Calculated properties

## bare Mo(110), O atom (bonded to C and Ru, and to Mo of the surface; one of 3 alike) of intact adsorbed Ru(acac)3, coverage 0.65 per nm²
PBEsol ΔSCF on r2SCAN+rVV10 geometries results
remark: its lab check passed, but had no case like this; partly dissociated, with a bond stretched by over 18%; at best metastable, as a reacted form is lower
EB(O 1s) (EF = 0, calibrated to one experimental line): 531.78 eV

## single scandium solute atom on a substitutional site 2.5 Å below the (110) surface of copper
rev-vdW-DF2 results
Sc height above the topmost atoms of the clean surface: -2.37 Å
displacement Δr of Sc from its nominal lattice site: 0.10 Å
nearest-neighbor Sc–Cu distance: 2.54 Å
q_Bader(Sc): 1.38 e
maximum displacement of the host atoms: 0.17 Å

## amorphous-Al₂O₃/bixbyite-In₂O₃(001) stack, O atom (bonded to 3 Al at 1.78 to 2.06 Å; 2.2 Å from the defect's centre; 5.4 Å into the amorphous Al2O3 from the other interface) at interstitial H (charge +1; 4.2 Å into the amorphous Al2O3 from the interface) in a stack
hybrid DFT (HSE06) results
remark: one small model of the interface; includes a wider rearrangement of the stack
IAO atomic charge of oxygen in the electronic ground state: -0.90 e

## reaction AlH(Me-amd)* → AlH* + Me-amd* on Al/Cu-terminated η2-CuAl(001) (axes b < c < a), Me-amd: N,N'-dimethylacetamidinate
rev-vdW-DF2 results
Al-N separation at the saddle point for the dissociating bond: 2.73 Å
transition-state imaginary-mode wavenumber with immobile slab atoms, sign dropped: 61 cm⁻¹
q_Bader(ads) at the TS: -0.98 e
zero-point energy correction to the forward activation energy: 0.01 eV

## interstitial chlorine near the interface between amorphous HfO₂ and the underlying amorphous In₃GaZn₂O₈, 0.3 Å into amorphous In₃GaZn₂O₈ from interface 2, bonded to 1 O + 1 Zn at charge +1 and to 2 Hf + 1 Zn at charge -1
DFT (r2SCAN) results
remark: one site in one model; shallow levels aren't counted; includes a wider rearrangement of the stack; the defect moves or rebonds away from this site
stable charge state at the VBM of amorphous In₃GaZn₂O₈: 1 e
equilibrium charge state at EF = EC in a-In₃GaZn₂O₈: -1 e

## rock-salt MgO, N dopant on an O site (NO), charge +4, Cs symmetry, atom: the defect's N, with 2 O and 4 Mg as neighbours
DFT (r2SCAN) results
largest wavenumber from the one-atom partial Hessian (rest of the lattice frozen): 774 cm⁻¹
Einstein-oscillator wavenumber ν̃_E for one atom vibrating along its second-stiffest axis in an otherwise rigid lattice: 634 cm⁻¹
Einstein wavenumber along the softest principal axis (all other atoms fixed): 585 cm⁻¹

## p(2×2) asymmetric-dimer model of clean Si(100), one impact of a neutral 35 eV Ar atom, normal incidence (polar angle 0°), aim point 0.1 Å from the centre of the widest inter-atomic gap at the top, impact parameters 2.00 Å to Si 1.4 Å below the top and 0.10 Å to Si 2.7 Å below the top, slab temperature 0 K
r2SCAN molecular dynamics results
remark: the slab is thin for this impact; one trajectory, not a mean
max. Ar depth relative to the highest host atom (positive below, negative above): 3.38 Å

## GaAs in F4̄3m, cubic, interstitial lithium at the 30° Shockley partial with an arsenic core, Burgers vector 1/6⟨112⟩, line along ⟨110⟩, glide plane (111), core structure: glide set, with its core atoms paired along the line, one defect per 16.0 Å of line
HSE06 on r2SCAN geometries results
remark: not checked against measurements
most stable charge state at the dislocation core with the Fermi level at mid-gap: -1 e
most stable charge state in the bulk with the Fermi level at mid-gap: 1 e

## ZrB₂ in P6/mmm, hexagonal, Bi diffusion via vacancies, replacing zirconium, with a zirconium-site vacancy as its partner
DFT (r2SCAN) results
Bader charge on Bi at the saddle point: 0.57 e
magnetic moment of Bi at the transition state: 0 Bohr magnetons
relaxation volume at the saddle point: 9.9 Å^3
d_min(Bi-B) at the TS: 2.46 Å
d_min(Bi-Zr) at the TS: 2.68 Å

## amorphous HfO₂/amorphous InGaZn₄O₇ heterostructure, O vacancy (charge +2; 5.5 Å into the amorphous InGaZn4O7 from the interface; nearest its centre are Zn at 2.2 Å, In at 2.4 Å and O at 2.5 Å) in a stack
PBEsol on HSE06 geometries results
remark: atoms' shifts narrowly missed their lab check; one small model of the interface; includes a wider rearrangement of the stack
initial-state Zn 2p binding energy shift due to the defect, for a single atom 2.9 Å from the defect centre: 1.30 eV
defect-induced chemical shift of the oxygen 1s binding energy (initial state, one atom, lower-valued of 2 environments at 3.0 Å from the defect centre): 0.17 eV
initial-state contribution to the defect-induced O 1s binding-energy shift ΔEB of an individual atom 3.0 Å from the defect center (algebraically higher of 2 distinct shifts at that distance): 0.41 eV
initial-state O 1s binding energy shift due to the defect, for a single atom 3.2 Å from the defect centre: 0.43 eV
initial-state O 1s binding energy shift due to the defect, for a single atom 3.3 Å from the defect centre: 0.97 eV
defect-induced chemical shift of the zinc 2p binding energy (initial state, one atom, lower-valued of 2 environments at 3.4 Å from the defect centre): 0.16 eV

## cubic GaP, Si–Si complex (SiGa–SiGa), charge +1, spin 1/2, about C2v symmetry, nucleus: Ga with 4 P at 2.35 to 2.37 Å, 7.66 Å from the atom with the most spin, mean of 2 alike
r2SCAN on HSE06 geometries results
net spin within the atom's Voronoi cell: 0.016 electrons

## adlayer of MeCp on Al-terminated D023-ZrAl3(110), A = 2.45 nm²
r2SCAN+rVV10//rev-vdW-DF2 results
remark: not checked against measurements
mean formation energy per adsorbate at 2.9 per nm², against CH₄(g) and H₂(g): 6.31 eV
mean formation energy per adsorbate at 4.1 per nm², against CH₄(g) and H₂(g): 6.60 eV
mean formation energy per adsorbate at 4.5 per nm², against CH₄(g) and H₂(g): 6.83 eV

## amorphous Ga-Zn-O with Ga:Zn = 1:5, O atom (bonded to 1 Ga and 3 Zn at 1.87 to 2.20 Å), defect-free, melt-quenched sample 3
r2SCAN with semicore states results
remark: such values missed their lab check; a learned potential made the glass
¹⁷O C_Q: 2.85 MHz

## amorphous SiO₂ (1.4 free OH per nm²), ligand transfer O* + SOF2 → O-SOF* + F*, which hands F to a top Si atom (originally bonded to 4 O), cell area 1.45 nm²
transition-state theory on HSE06-D3(BJ)//r2SCAN+rVV10 results
remark: not checked against measurements; one patch of a glass that a learned potential made; the site is in a strained three-membered ring; the surface is metastable, as it has a lower form
log10 of the pseudo-first-order rate constant in s⁻¹ per free site, from the gas at 1 Torr and 150 °C: -12.3
log10 of the pseudo-first-order rate constant in s⁻¹ per free site, from the gas at 1 Torr and 250 °C: -9.9
log10 of the pseudo-first-order rate constant in s⁻¹ per free site, from the gas at 1 Torr and 350 °C: -8.2
common logarithm of the elementary-step rate constant in s⁻¹ at 150 °C, referenced to the adsorbed state: -5.9
common logarithm of the elementary-step rate constant in s⁻¹ at 250 °C, referenced to the adsorbed state: -2.6
common logarithm of the elementary-step rate constant in s⁻¹ at 350 °C, referenced to the adsorbed state: -0.3

## 2×1-reconstructed Si(001) surface with its top layer of Ge, otherwise clean, reaction C3H7* → H* + C3H6(g) (β-hydride elimination; the group's β H atom goes to a surface Ge atom that is two bonds from its site) at the two atoms of one dimer (Ge-C3H7 and Ge-H), simulation cell of area 2.36 nm²
transition-state theory on rev-vdW-DF2//r2SCAN+rVV10 results
remark: not checked against measurements; a spin crossing wasn't calculated; a state with two lone dangling bonds may have a lower, spin-polarized form; the products lie above the transition state
common logarithm of the barrier-crossing rate coefficient in s⁻¹ at 400 °C: 2.6
common logarithm of the barrier-crossing rate coefficient in s⁻¹ at 600 °C: 5.0
common logarithm of the barrier-crossing rate coefficient in s⁻¹ at 800 °C: 6.5
common logarithm of the barrier-crossing rate coefficient in s⁻¹ at 1000 °C: 7.5

## otherwise clean germanium (001)-(2×1) surface, reaction CH2* → CH* + H* (decomposition of an adsorbed fragment; the group's H moves to a surface Ge atom that is bonded to its site) bridging neighbouring atoms of two dimers in one row (Ge and Ge), surface supercell of 2.56 nm²
HSE06-D3(BJ)//r2SCAN+rVV10 results
remark: not checked against measurements; other bonds change too; the surface rearranged as it relaxed
reaction energy ΔE: 0.82 eV

## ordered Hf₀.₅Zr₀.₅O₂ in Pc, monoclinic, Si–N complex (SiHf–NO), polar orthorhombic phase, Hf and Zr in alternate (001) planes, charge +2, at a 4-fold site of O, C1 symmetry, local vibrational mode: the 3rd highest of 4, mainly a stretch of O-Si
HSE06 at r2SCAN's lattice results
remark: its lab check passed, but had no case like this
harm. freq.: 868 cm⁻¹

## single Al adatom on clean TaC(100)
rev-vdW-DF2 results
remark: the same calculation in r2SCAN+rVV10 missed its lab check on metal adatoms
Ead, free-atom reference (negative for exothermic adsorption): -3.042 eV

## aqueous [Fe(C2H3N3)2(H2O)4]²⁺, octahedral, quintet, ligand bound by 2 ring N, protonated at ring N ×2; ligand, in any protonation state: 1,2,4-triazole
ωB97M-V/SMD//B3LYP-D4 with no outer waters results
IAO charge on Fe: 1.41 e
mean intrinsic atomic orbital charge per 1,2,4-triazole ligand: 0.17 e
average net charge per water ligand from IAO population analysis: 0.06 e
intrinsic atomic orbital (IAO) charge of the most positive hydrogen: 0.434 e
spin population on Fe: 3.78

## reaction of AlH(CH₃)₂ with CH₃SH to form AlH(CH₃S)(CH₃) and CH₄ in the gas phase
transition-state theory with Eckart tunneling on r2SCAN-D4//ωB97X-D3(BJ) results
remark: the same calculation in ωB97M-V missed its lab check on rates
common logarithm of the high-pressure limiting rate coefficient in cm³ molecule⁻¹ s⁻¹ at 100 °C: -13.6
common logarithm of the high-pressure limiting rate coefficient in cm³ molecule⁻¹ s⁻¹ at 200 °C: -13.8
common logarithm of the high-pressure limiting rate coefficient in cm³ molecule⁻¹ s⁻¹ at 300 °C: -13.8
common logarithm of the high-pressure limiting rate coefficient in cm³ molecule⁻¹ s⁻¹ at 400 °C: -13.8

## polar orthorhombic (Pca21) Hf0.5Zr0.5O2 with La on 12.5% of the cation sites and W on 6.25% of the cation sites, stress-free, one quasi-random Hf13Zr13La4W2O64 cell, uniform polarization reversal through the tetragonal structure
DFT (LDA) results
remark: the same calculation in r2SCAN+rVV10 missed its lab check; real films switch at far lower fields
intrinsic coercive field from the maximum slope of the switching path, forward: 7.1 MV/cm
intrinsic coercive field for backward switching, from the steepest slope of the energy path: 6.1 MV/cm

## clean Si0.75Ge0.25(001)-2×1, band of the symmetric P-H stretch of PH2 bonded to Si (one mode per cell) at the reacting site after the step PH3(g) → PH2* + H* (at the two atoms of one dimer (bare Si and bare Si)), 2.4 nm² cell
DFT-PBEsol results
remark: not checked against measurements; the product may have lower forms
IIR per cell (E ⊥ surface): 1.7 km/mol

## the reaction SiCl2SiCl3* → SiCl3* + SiCl2* on Ni/Si-terminated NiSi(010) (axes b < a < c)
harmonic transition-state theory on optB88-vdW//rev-vdW-DF2 results
remark: the same calculation in rev-vdW-DF2 missed its lab check on barriers; the saddle has no imaginary mode on a rigid slab
base-10 logarithm of the forward reaction rate constant in s⁻¹ at 200 °C: 8.4
base-10 logarithm of the forward reaction rate constant in s⁻¹ at 300 °C: 9.1
base-10 logarithm of the forward reaction rate constant in s⁻¹ at 400 °C: 9.6
log10 of the site-normalized backward rate constant in s⁻¹ at unit coverages, 300 °C: 1.3

## bixbyite Y₂O₃, Sc dopant on an Y site (ScY), charge +1, spin 1/2, on the Y site with 6 O at a mean 2.28 Å, about C1 symmetry, nucleus: Sc with 6 O at 2.07 to 2.29 Å, part of the defect, 2.29 Å from the atom with the most spin
hybrid DFT (HSE06) results
remark: transition-metal guests' couplings missed their lab check
isotropic component of the ⁴⁵Sc hyperfine interaction: -11.1 MHz
anisotropic hyperfine constant b of ⁴⁵Sc (A∥ = a + 2b): -0.26 MHz

## Ru in P6₃/mmc, hexagonal, Ta_Ru-O_i pair, supercell of 96 sites, d_pair = 1.94 Å, no host neighbors in common, CN(O–Ru) = 3
PBEsol on rescaled r2SCAN geometries results
remark: not checked against measurements
binding energy Eb (positive values indicate an attractive interaction): 0.572 eV

## amorphous In-Zn-O with In:Zn = 2:1, In atom (with a share of the trapped electrons; neighbours O at 2.09, 2.23, 2.28 and 2.32 Å; nearest metal Zn at 3.12 Å; 2.8 Å from the defect) at interstitial H (charge -1; as a hydroxyl; nearest metals In at 2.4 Å, In at 2.6 Å, Zn at 2.7 Å, Zn at 2.7 Å and In at 2.8 Å)
DFT (r2SCAN) results
remark: a learned potential made the glass; it may ionize in a larger cell; metals trap two of the electrons, and in HSE06 such forms are almost never as stable as charge +1
increase in s-electron count within the atomic sphere relative to the same atom without the defect: 0.14

## Ge at the coincidence interface of Ru(0001) with β-Si3N4(0001), one solute atom per 1.58 nm², matched at 25:3 surface cells, rotated by 30°, Si3N4 strained by 2.6% and 2.6%
DFT (r2SCAN) results
remark: this method missed its lab check; an idealized interface, with no sites tried inside the Si3N4; the fracture surfaces are metastable
Rice-Wang change in work of separation per solute atom, solute on the Ru fracture surface (negative if embrittling): -0.53 eV
ΔW_sep per unit area, solute staying with the Ru slab on separation: -0.05 J/m²

## amorphous multicomponent oxide with In, Ga and Zn cations in a mole ratio of 2:3:1, Zn atom (bonded to 4 O; 3.28 Å from the defect) at an O vacancy holding one H (charge +1; as H on metal; the missing O was bonded to 2 Ga and 1 Zn; nearest metals Ga at 1.7 Å, Ga at 1.7 Å, Zn at 2.6 Å, Ga at 3.5 Å and Zn at 3.5 Å)
HSE06 on r2SCAN geometries results
remark: such values missed their lab check; a learned potential made the glass; includes a lasting rearrangement of the glass
⁶⁷Zn quadrupole coupling constant (C_Q): 14.8 MHz

## amorphous In-Zn-O with In:Zn = 1:1, O atom (bonded to 3 In and 1 Zn; 3.01 Å from the defect) at an O vacancy holding two H (charge +2; as one H on metal and a hydroxyl; the missing O was bonded to 3 In; nearest metals In at 1.9 Å, In at 2.3 Å, In at 2.7 Å, Zn at 3.3 Å and Zn at 3.4 Å)
DFT (r2SCAN) results
remark: such values missed their lab check; a learned potential made the glass; includes a lasting rearrangement of the glass
¹⁷O C_Q: -2.86 MHz
quadrupolar asymmetry: 0.29

## hydrogen-occupied oxygen vacancy (one H) in a-Ga-Sn-Zn-O, metal atomic ratio Ga:Sn:Zn = 1:2:4, mean over sites, EF = E_CBM, vs. ½O₂ and ½H₂
DFT (r2SCAN) results
remark: a learned potential made the glass; not checked against measurements; some of its traps are shallow in r2SCAN, and may ionise in a larger cell; at some sites another trap is over 1 eV lower
defect formation energy E^f[X^q] for q = -1: 4.31 eV

## P_In near the pseudomorphic In₀.₅Ga₀.₅As/InP(001) heterointerface, in the InP, 1.0 Å away from interface 1, site bonded to 2 arsenic and 2 phosphorus atoms
HISS results
remark: one site in one model; one charge is only metastable; the same calculation in HSE06 missed its lab check
thermodynamic charge transition level ε(0/-1) referenced to the In₀.₅Ga₀.₅As valence band maximum: 1.37 eV

## SiO₂/Si(110) interface, Si atom (bonded to 1 O at 1.66 Å and 3 Si at 2.32 to 2.35 Å; 4.3 Å from the defect's centre; 1.1 Å into the Si from the interface) at interstitial H (charge -1; 2.6 Å into the Si from the interface) in a stack
PBEsol ΔSCF on HSE06 geometries results
remark: atoms' shifts narrowly missed their lab check; one small model of the interface; the frozen core made Si's shifts 12% too large in test molecules
Si 2p CLS vs. the same atom with the defect absent: -0.39 eV
initial-state contribution to the Si 2p core-level shift relative to the same atom without the defect: -0.38 eV
final-state term of ΔEB(Si 2p) relative to the same atom in the defect-free model: -0.01 eV